DFT results

crystal  symmetry  case  theory  remark  ionization potential (IP) [eV]
trigonal HgMg2S4Zn (11-20)  P3m1  t_film = 4.0 Å  HSE06  -  6.88
monoclinic KNaSe2Zn (0 0 1)  C2/c  t_film = 8.1 Å  HSE06  -  5.20
BrOSc  -  Lu substitutional on Sc in a sheet, 1 of 8 replaced  r2SCAN  -  7.60
orthorhombic IrPTe (0 1 0)  Pca21  t_film = 18.2 Å  SCAN+rVV10  -  5.16
tetragonal AgFSrTe (1 0 0)  P4/nmm  t_film = 8.6 Å  HSE06  -  3.69
F8Ni2Pt  -  (001) film, with a thickness of about 8 Å, orientation given in the ordered crystal's own axes  PBEsol  not the ground state  6.68
α-Cl4Th (1 0 0)  -  t_film = 9.7 Å  r²SCAN+D4  -  8.63
trigonal Be2HgTe4Zn (11-20)  P3m1  t_film = 4.2 Å  HSE06  -  6.20
tetragonal Br6Cs2HgPt (1 0 0)  I4/mmm  t_film = 15.6 Å  SCAN+rVV10  -  5.82
trigonal O2SrZn (10-10)  P3121  t_film = 6.5 Å  HISS  -  5.69
tetragonal Cd2OSe (1 1 0)  I-42d  t_film = 3.9 Å  r²SCAN+D4  -  6.11
orthorhombic AgRb2S4Ta (0 1 0)  Fddd  t_film = 6.8 Å  HSE06  -  5.38
trigonal BaNbO6Rh (11-20)  P312  t_film = 7.9 Å  LDA  -  5.80
tetragonal Ba2I2MgS2 (1 0 0)  I4/mmm  t_film = 12.4 Å  HSE06  -  4.99
YNbIr2Sb2  Pmn21  (110) surface, 8.0 Å film  HSE06  -  4.00
monoclinic MoS10Ta2W2  Cm  sheet, layer count 2  HISS  doubtful  6.10
SrSeO4  I41/a  (001) surface, 12.1 Å film  HSE03  -  8.29
hexagonal SeTeZr  P63mc  sheet, 1-layer  r²SCAN+D3(BJ)  -  5.01
orthorhombic BaHfSe3 (1 1 0)  Cmcm  t_film = 10.0 Å  HISS+SOC  -  5.95
CdHgTe2  -  (001) film, about 12 Å thick (on the ordered crystal's own axes)  HSE12s  -  5.12
monoclinic Cd2Hg2STe3 (0 1 0)  Cm  t_film = 9.0 Å  HSE06  -  5.74
CaF4Mg  -  (001) film, approximately 8 Å thick, indexed in the ordered unit cell, with Br on the outermost F sites  LDA  -  7.24
S4TeZr  -  sheet  r2SCAN  -  6.23
trigonal F6GaLiTl2 (11-20)  P-3m1  t_film = 8.8 Å  LDA  -  7.59